DFT results

full-Heusler Fe2TaAl [Fm-3m]; r²SCAN; formation energy: -0.3 eV/atom
Y4TiF16 [P-1]; r2SCAN+rVV10; formation energy: -4.3 eV/atom
HoCrO4 [I41/amd]; r2SCAN+U; formation energy: -2.8 eV/atom
ZrTi5C3 [C2/m]; r²SCAN; formation energy: -0.7 eV/atom
Hg2SnSe2 [R-3m]; r2SCAN+rVV10; formation energy: -0.3 eV/atom
CuF [Pnma]; r2SCAN+U; formation energy: -1.2 eV/atom
CaLa2IrO6 [P21/m]; r2SCAN+rVV10; formation energy: -2.8 eV/atom
HfTa2W2B4C3 [P-6m2]; PBEsol; formation energy: -0.6 eV/atom